First-principles data

When an In atom (neighbours O at 2.10, 2.10, 2.12, 2.12 and 2.13 Å; nearest metal Ga at 3.23 Å; 4.43 Å from the defect) at an O vacancy holding one H (charge 0; as H on metal; the missing O was bonded to 3 Ga and 1 Zn; nearest metals Ga at 1.7 Å, Ga at 1.9 Å, Ga at 2.5 Å, Zn at 2.7 Å and Ga at 3.6 Å) in amorphous mixed oxide of indium, gallium and zinc in the atomic proportions 1:4:1 is calculated with r2SCAN (remark: a learned potential made the glass; it may ionize in a larger cell; this form is never the stable one in HSE06), the net s spin on the atom (in its PAW sphere) is 0.003 electrons, the net p spin on the atom (in its PAW sphere) is 0.000 electrons and the net d spin on the atom (in its PAW sphere) is 0.000 electrons.